First-principles data

At the a search for hops corrected in HSE06 (with a learned potential, which alone relaxed some or all structures) level, Ba3Hf2O7 in I4/mmm (ion: O, by: vacancy, directions: 1) shows a migration barrier for O by vacancies along the easiest path, by HSE06 of 0.72 eV.

At the a search for hops corrected in HSE06 (with a learned potential, which alone relaxed some or all structures) level, lead metaniobate (PbNb2O6) in C2/c shows a migration barrier for O by vacancies along the easiest path, by HSE06 of 0.59 eV.

According to HSE06 (on a learned potential's structures, which DFT didn't relax again where its forces were small, with any size correction from that potential's own relaxations, and in HSE06's lattice), O6Ti2V in P4_2/mnm (remark: here with no correction for the supercell's size) has a migration barrier for O by vacancies along the easiest path, by HSE06 of 1.20 eV.

At the a search for hops corrected in HSE06 (with a learned potential, which alone relaxed some or all structures) level, In4O9Sc2 in P-3c1 (ion: O, by: vacancy, directions: 1) (remark: here with no correction for the supercell's size) shows a migration barrier for O by vacancies along the easiest path, by HSE06 of 0.87 eV.

At the a search for hops corrected in HSE06 (with a learned potential, which alone relaxed some or all structures) level, GdMnO3 in Pnma (ion: O, by: vacancy, directions: 1) shows a migration barrier for O by vacancies along the easiest path, by HSE06 of 0.89 eV.

At the HSE06 (on a learned potential's structures, which DFT didn't relax again where its forces were small, with any size correction from that potential's own relaxations, and in HSE06's lattice) level, O4SnTi in Cmmm (remark: here with no correction for the supercell's size) shows a migration barrier for O by vacancies along the easiest path, by HSE06 of 1.69 eV.

According to HSE06 (on a learned potential's structures, which DFT didn't relax again where its forces were small, with any size correction from that potential's own relaxations, and in HSE06's lattice), Sr2CuTeO6 in I4/m has a migration barrier for O by vacancies along the easiest path, by HSE06 of 1.55 eV.

At the a search for hops corrected in HSE06 (with a learned potential, which alone relaxed some or all structures) level, FeO6PdSr2 in R-3 (remark: here with no correction for the supercell's size) shows a migration barrier for O by vacancies along the easiest path, by HSE06 of 0.94 eV.

According to HSE06 (on a learned potential's structures, which DFT didn't relax again where its forces were small, with any size correction from that potential's own relaxations, and in HSE06's lattice), Ruddlesden–Popper Ba3O7Sn2 (remark: here with no correction for the supercell's size) has a migration barrier for O by vacancies along the easiest path, by HSE06 of 0.75 eV.

According to HSE06 (on a learned potential's structures, which DFT didn't relax again where its forces were small, with any size correction from that potential's own relaxations, and in HSE06's lattice), γ-Fe2O6W (remark: here with no correction for the supercell's size) has a migration barrier for O by vacancies along the easiest path, by HSE06 of 1.31 eV.

According to a search for hops corrected in HSE06 (with a learned potential, which alone relaxed some or all structures), Nb2Ni4O9 in Pbcn (remark: here with no correction for the supercell's size) has a migration barrier for O by vacancies along the easiest path, by HSE06 of 1.90 eV.

At the HSE06 (on a learned potential's structures, which DFT didn't relax again where its forces were small, with any size correction from that potential's own relaxations, and in HSE06's lattice) level, barium bismuth tantalate (BaBi2Ta2O9) in Fmm2 (remark: here with no correction for the supercell's size) shows a migration barrier for O by vacancies along the easiest path, by HSE06 of 0.68 eV.

According to a search for hops corrected in HSE06 (with a learned potential, which alone relaxed some or all structures), MnAl2O4 spinel in Fd-3m (remark: here with no correction for the supercell's size) has a migration barrier for O by vacancies along the easiest path, by HSE06 of 0.78 eV.

According to a search for hops corrected in HSE06 (with a learned potential, which alone relaxed some or all structures), B-type gadolinium oxide (ion: O, by: vacancy, directions: 1) has a migration barrier for O by vacancies along the easiest path, by HSE06 of 0.38 eV.

According to a search for hops corrected in HSE06 (with a learned potential, which alone relaxed some or all structures), Sr2PdTiO6 in R-3 (ion: O, by: vacancy, directions: 1) (remark: here with no correction for the supercell's size) has a migration barrier for O by vacancies along the easiest path, by HSE06 of 0.92 eV.

According to HSE06 (on a learned potential's structures, which DFT didn't relax again where its forces were small, with any size correction from that potential's own relaxations, and in HSE06's lattice), cubic strontium titanate in Pm-3m has a migration barrier for O by vacancies along the easiest path, by HSE06 of 0.44 eV.

According to a search for hops corrected in HSE06 (with a learned potential, which alone relaxed some or all structures), barium nickel tantalate (Ba3NiTa2O9) in P-3m1 (ion: O, by: vacancy, directions: 1) has a migration barrier for O by vacancies along the easiest path, by HSE06 of 0.73 eV.

At the a search for hops corrected in HSE06 (with a learned potential, which alone relaxed some or all structures) level, Ba2MgMoO6 in Fm-3m (ion: O, by: vacancy, directions: 1) shows a migration barrier for O by vacancies along the easiest path, by HSE06 of 1.30 eV.

According to a search for hops corrected in HSE06 (with a learned potential, which alone relaxed some or all structures), calcium tantalum oxynitride (CaTaO2N) in Pmc2_1 (ion: O, by: vacancy, directions: 1) has a migration barrier for O by vacancies along the easiest path, by HSE06 of 0.41 eV.

According to a search for hops corrected in HSE06 (with a learned potential, which alone relaxed some or all structures), Ca2V3O8 in C2/m (ion: O, by: vacancy, directions: 1) (remark: here with no correction for the supercell's size) has a migration barrier for O by vacancies along the easiest path, by HSE06 of 0.35 eV.

At the HSE06 (on a learned potential's structures, which DFT didn't relax again where its forces were small, with any size correction from that potential's own relaxations, and in HSE06's lattice) level, vanadium pentoxide (V2O5) in Pmmn (remark: here with no correction for the supercell's size) shows a migration barrier for O by vacancies along the easiest path, by HSE06 of 1.11 eV.

At the a search for hops corrected in HSE06 (with a learned potential, which alone relaxed some or all structures) level, La4O12Ti3 in R-3 (remark: here with no correction for the supercell's size) shows a migration barrier for O by vacancies along the easiest path, by HSE06 of 0.56 eV.

At the HSE06 (on a learned potential's structures, which DFT didn't relax again where its forces were small, with any size correction from that potential's own relaxations, and in HSE06's lattice) level, La2NiCoO6 in R-3 shows a migration barrier for O by vacancies along the easiest path, by HSE06 of 0.94 eV.

According to HSE06 (on a learned potential's structures, which DFT didn't relax again where its forces were small, with any size correction from that potential's own relaxations, and in HSE06's lattice), CuGd3O6 in P-1 (remark: here with no correction for the supercell's size) has a migration barrier for O by vacancies along the easiest path, by HSE06 of 1.20 eV.

At the a search for hops corrected in HSE06 (with a learned potential, which alone relaxed some or all structures) level, CoFe4O8Zn in F-43m (remark: here with no correction for the supercell's size) shows a migration barrier for O by vacancies along the easiest path, by HSE06 of 1.23 eV.

At the a search for hops corrected in HSE06 (with a learned potential, which alone relaxed some or all structures) level, vaterite-type gadolinium borate in C2/c (ion: O, by: vacancy, directions: 1) (remark: here with no correction for the supercell's size) shows a migration barrier for O by vacancies along the easiest path, by HSE06 of 2.08 eV.

According to HSE06 (on a learned potential's structures, which DFT didn't relax again where its forces were small, with any size correction from that potential's own relaxations, and in HSE06's lattice), A-site-ordered perovskite Cu3O12Sn4Sr (remark: here with no correction for the supercell's size) has a migration barrier for O by vacancies along the easiest path, by HSE06 of 0.95 eV.

According to a search for hops corrected in HSE06 (with a learned potential, which alone relaxed some or all structures), orthorhombic perovskite calcium titanate (ion: O, by: vacancy, directions: 1) (remark: here with no correction for the supercell's size) has a migration barrier for O by vacancies along the easiest path, by HSE06 of 0.31 eV.

At the HSE06 (on a learned potential's structures, which DFT didn't relax again where its forces were small, with any size correction from that potential's own relaxations, and in HSE06's lattice) level, NdFeO3 in Pnma (remark: here with no correction for the supercell's size) shows a migration barrier for O by vacancies along the easiest path, by HSE06 of 0.50 eV.

At the a search for hops corrected in HSE06 (with a learned potential, which alone relaxed some or all structures) level, Ga2MoO6 in P4_2/mnm (ion: O, by: vacancy, directions: 1) (remark: here with no correction for the supercell's size) shows a migration barrier for O by vacancies along the easiest path, by HSE06 of 0.90 eV.

At the a search for hops corrected in HSE06 (with a learned potential, which alone relaxed some or all structures) level, orthorhombic lanthanum lutetium oxide (ion: O, by: vacancy, directions: 1) (remark: here with no correction for the supercell's size) shows a migration barrier for O by vacancies along the easiest path, by HSE06 of 0.46 eV.

At the a search for hops corrected in HSE06 (with a learned potential, which alone relaxed some or all structures) level, 8H-Ba2CrO6Ta (remark: here with no correction for the supercell's size) shows a migration barrier for O by vacancies along the easiest path, by HSE06 of 1.38 eV.